Formula; Space group; System; Method; Remark; Result
GeSiO4(010) slab; P21/c, no. 14; 6.5 Å slab; DFT (PBE); doubtful: it includes the strain energy of another functional's geometry; surface energy σ 0.86 J/m^2
Al2PAs; Cm, no. 8; Cd_Al (next to 1 As and 3 P), -3.6% equibiaxial strain in (11-20) ∥ cubic {110}, replacing 1 in every 18; DFT (PBE); doubtful: it includes the strain energy of another functional's geometry; ΔE_sub 1.80 eV
CuPt-ordered InGaAs2; R3m, no. 160; Sn_Ga, 1 out of 7; r2SCAN meta-GGA; -; "unit-cell parameter a 4.208 Å; cell length c 20.56 Å; doped-site bond distance d_avg, averaged over the 4 nearest neighbours 2.704 Å; per-atom volume change ΔV/V0 2.576 %"
MoSeTe; P63mc; -; r2SCAN+rVV10; -; calculated min. direct gap 1.332 eV